## Se7TeTi2Zr2 (Pm, No. 6)
rev-vdW-DF2 results
D(E) averaged from about 0.4 eV below to about 0.4 eV above E_F: 0.315 states/eV per atom

## Fe3In2Si4 (Cmcm, No. 63)
PET-OMat-S (machine-learned potential) results
VRH shear modulus G: 61.30 GPa
Hill Young's modulus E_H: 158.9 GPa
Poisson's ratio (Voigt–Reuss–Hill average): 0.296
longitudinal sound velocity v_l (polycrystalline): 5.655 km/s
S-wave velocity of the polycrystalline material: 3.042 km/s
Debye temperature from elastic constants: 417.6 K

## Ni2PdSi2 (I4/mmm, No. 139)
SevenNet-0 (machine-learned potential) results
C11: 150.3 GPa
C12: 218.9 GPa
C13: 171.6 GPa
C33: 237.3 GPa
C44: -31.26 GPa

## Hg2LiS4Tl (I-42m, No. 121)
SG4 results
incompressibility: 44 GPa